DFT results

Task: estimate the v2-sregTM result for the (100) face of CaMgBi (No. 139) (film thickness 6.8 Å).
Answer: work function φ 3.65 eV

Q: What does hybrid DFT (HSE06) give for the (101) face of Sc<sub>3</sub>Ru<sub>2</sub>Al (No. 123) (film thickness 6.1 Å)?
A: The work function φ is 3.62 eV.

Task: estimate the hybrid DFT (HSE06) result for the (110) face of Ti<sub>5</sub>Pd<sub>3</sub> (No. 123) (film thickness 8.2 Å).
Answer: work function φ 4.04 eV

Task: estimate the DFT (r2SCAN) result for the (10-11) surface of HfFe6Sn6 (P6/mmm) (8.1 Å film) (remark: not the ground state).
Answer: work function φ 4.41 eV

Task: estimate the DFT (r2SCAN) result for the (100) surface of TaPt5 (Cmmm) (9.8 Å film).
Answer: work function φ 5.16 eV

Q: What does DFT (PBEsol) give for a slab model of the (001) surface of VMo<sub>11</sub> (parent-cubic {110} orientation, thickness of about 13 Å, with replacement of the outermost molybdenum by tungsten)?
A: The work function φ is 4.92 eV.

Q: What does HSEsol give for the (110) face of CoNiCu<sub>3</sub>Al<sub>5</sub> (No. 99) (film thickness 8.2 Å) (remark: doubtful)?
A: The work function φ is 4.80 eV.

Q: What does DFT-LDA give for the (001) surface of YAsTe (Pnma) (6.0 Å film)?
A: The work function φ is 4.55 eV.